- Sc2Pt5Zn [Pbam]: HSE06 (remark: doubtful: it includes the strain energy of another functional's geometry) enthalpy of formation -1.24 eV per atom
- Y$_{4}$Al$_{2}$O (yttrium aluminum oxide) [#139]: r2SCAN+rVV10 volume per atom 23.9 Å³ per atom
- Mg3La4Ag [P4/mmm], Pd substituting for Ag, 1 in 4: r2SCAN+SOC D(E) averaged from about 0.4 eV below to about 0.4 eV above E$_{F}$ 0.945 states/eV per atom
- Ba$_{2}$RhAgN (barium rhodium silver nitride) [#123]: r2SCAN elastic constant C$_{33}$ 237.9 GPa, elastic constant C$_{44}$ 18.31 GPa, VRH Poisson's ratio 0.297, longitudinal sound velocity v$_{l}$ (polycrystalline) 3.871 km/s, transverse sound velocity v$_{t}$ of the polycrystalline aggregate 2.081 km/s, Debye temperature (elastic) 235.5 K
- HfS$_{2}$ (hafnium sulfide) [#227], (001)-oriented surface, 12.8 Å film: PBEsol IP 5.82 eV
- Ga5PAs2Sb2 [P1], neutral P-on-Ga antisite (site 2 of 5), 30-atom cell: HSE06 computed largest E$_{g}$ near the Fermi energy 0.681 eV, computed highest occupied to lowest unoccupied eigenvalue gap 0.681 eV
- TaPtGe [P21/m]: PBEsol bulk modulus B$_{0}$ 200 GPa
- Hf$_{3}$Ti$_{2}$Se$_{10}$ (hafnium titanium selenide) [#12]: HSE06+D3 computed E$_{g}$ 0.58 eV
- In$_{3}$Al$_{2}$P$_{3}$As$_{2}$ [#44], neutral In antisite on the As site (next to 4 In), 30-atom cell, from the pure elements: PBEsol formation enthalpy 2.16 eV
- In$_{5}$P$_{4}$As [#166], (11$\bar{2}$0)-oriented surface, 3.9 Å film: HSE06 (remark: doubtful) computed lowest direct band-gap energy E$_{dir}$ 0.339 eV
- RbAuC$_{2}$ (rubidium gold carbide) [#123], (110)-oriented surface, 15.8 Å film: SCAN IP 4.94 eV
- Ba$_{2}$CaS$_{3}$ (barium calcium sulfide) [#71], (100)-oriented surface, 8.6 Å film: HSE06 EA 1.48 eV
- WRh3 [P63/mmc], Pd substituting for W, 1 in 6: HSE06 ΔE$_{sub}$ 1.81 eV
- Zr$_{2}$Co$_{12}$P$_{7}$ (zirconium cobalt phosphide) [#174], Sc substitutional on Zr (18-fold site), 1 in 4: PBEsol+DMFT largest paramagnetic-state d-shell local moment at long times 0.434 μ_B, largest unscreened (instantaneous) d-shell local moment 1.448 μ_B
- Sr$_{3}$YRhO$_{6}$ (strontium yttrium rhodium oxide) [#167]: DSH computed largest E$_{g}$ near the Fermi energy 5.753 eV, computed highest occupied to lowest unoccupied eigenvalue gap 5.753 eV
- Sc$_{4}$AsSbBi$_{2}$ [#10]: r2SCAN+SOC D(E) averaged from about 0.4 eV below to about 0.4 eV above E$_{F}$ 0.219 states/eV per atom